Calculations on SnZr₃O₈ (P4̄3m) with LDA yield a lowest optical-branch frequency at the BZ center (negative for an imaginary mode) of 114.7 cm^-1.
With r2SCAN, we obtain for ordered InP₀.₄As₀.₆ (C2) an electron effective mass of 0.03 m₀.
With r2SCAN, we obtain for PtSnZrTe₆ (Cm) (remark: doubtful: it includes the strain energy of another functional's geometry) a ΔH_f of -0.5 eV per atom.
With MS2, we obtain for PtLi₂H₄ (I4/mmm) a ΔH_f of -0.4 eV per atom.
With MACE-MPA-0+D3(BJ) (machine-learned potential), we obtain for ZnCdMgTe₃ (P1) an atomic volume of 32 Å^3/atom.
With HSE06, we obtain for AuGeBi (P3m1) a ΔH_f of 0.1 eV per atom.
With HSE06, we obtain for Al₃Co₂Sr (P6/mmm) a K_0 of 99 GPa.
With r2SCAN, we obtain for Cs₂SbO₃F (I4mm) (remark: without LO-TO splitting) an ω_max(Γ) of 714 cm^-1.